First-principles data

V$_3$Ru$_5$ in Pbam, substitutional Mo impurity at the vanadium site (8-fold site), sublattice concentration 1/12
functional: r2SCAN+rVV10
remark: doubtful: it includes the strain energy of another functional's geometry
substitution energy: 1.30 eV

Ga$_4$As$_3$Sb in Pmm2, substitutional Ge impurity at the As site (site 1 of 2), sublattice concentration 1/12
functional: DFT (PBEsol)
remark: doubtful
substitution energy: 0.79 eV

D019 MoIr$_3$, substitutional Ni impurity at the Ir site, sublattice concentration 1/18
functional: r2SCAN+rVV10
remark: doubtful: it includes the strain energy of another functional's geometry
substitution energy: 0.60 eV

In$_5$AlN$_2$As$_4$ in P3m1, substitutional Si impurity at the As site (site 1 of 4), sublattice concentration 1/12
functional: r2SCAN+rVV10
substitution energy: 1.48 eV

Hf$_6$C in P$\bar{3}$1m, substitutional Si impurity at the C site, sublattice concentration 1/4
functional: DFT (r2SCAN)
remark: doubtful
substitution energy: 2.86 eV

Hf$_3$Ta$_4$NbC$_8$ in P2/m, substitutional B impurity at the C site (next to 3 Hf, 1 Nb and 2 Ta), sublattice concentration 1/16
functional: DFT (r2SCAN)
substitution energy: 0.59 eV

InGa$_4$Al$_3$As$_8$ in Pm, substitutional Sn impurity at the Al site (site 1 of 3), sublattice concentration 1/6
functional: PBEsol+D3(BJ)
remark: doubtful: it includes the strain energy of another functional's geometry
substitution energy: 1.37 eV

Zr$_3$CN$_2$ in P$\bar{6}$m2, substitutional F impurity at the N site (site 1 of 2), sublattice concentration 1/12
functional: BEEF-vdW
remark: doubtful: it includes the strain energy of another functional's geometry
substitution energy: -0.63 eV